DFT results

formula & method & remark & k$_{min}$(300 K) in the Cahill-Pohl model [W/(m·K)] & high-T Cahill-Watson-Pohl minimum thermal conductivity [W/(m·K)] & speed of sound (longitudinal) [km s⁻¹] & v$_T$ [km s⁻¹] \\
\hline
amorphous Si–La–Hf–O (13.1 at.% Si, 12.8 at.% La, 9.6 at.% Hf and 64.5 at.% O) & r2SCAN+rVV10 & a learned potential made the glass & 0.82 & 0.90 & 4.60 & 2.40 \\
amorphous PSeS (atomic ratio P:Se:S = 5:68:27) & r2SCAN+rVV10 & a learned potential made the glass; its conductivities tend to be high & 0.24 & 0.24 & 2.05 & 1.10 \\
amorphous SiCN:H (21 at.% Si, 45 at.% C, 26 at.% N and 8 at.% H, ρ = 2.887 g/cm³) & r2SCAN+rVV10 & a learned potential made the glass; the alloy has partly unmixed & 1.8 & 3.1 & 11.2 & 6.33 \\
amorphous La–Zr–O (26 at.% La, 11.7 at.% Zr and 62.3 at.% O) & r2SCAN+rVV10 & a learned potential made the glass & 0.76 & 0.83 & 4.71 & 2.37 \\
amorphous Si–Sr–O (31.7 at.% Si, 2.4 at.% Sr and 65.9 at.% O) & r2SCAN+rVV10 & a learned potential made the glass; the cells have voids & 0.99 & 1.1 & 5.68 & 3.35 \\
amorphous Si56Al37Zr7 oxynitride with 6% N & r2SCAN+rVV10 & a learned potential made the glass & 1.2 & 1.4 & 6.43 & 3.78 \\
amorphous Hf–Sc–Si–O–N (29.8 at.% Hf, 7.9 at.% Sc, 2 at.% Si, 30.2 at.% O and 30.2 at.% N) & r2SCAN+rVV10 & a learned potential made the glass & 0.95 & 1.1 & 5.10 & 2.66 \\
amorphous Si–O–N (38 at.% Si, 34.1 at.% O and 27.9 at.% N) & r2SCAN+rVV10 & a learned potential made the glass & 1.4 & 1.8 & 8.08 & 4.73 \\